crystal & symmetry & theory & density of states within about 0.2 eV of the Fermi level [states/eV per atom] \\
\hline
La$_2$Pt$_2$CuAuZn$_4$ & #115 & r²SCAN & 0.532 \\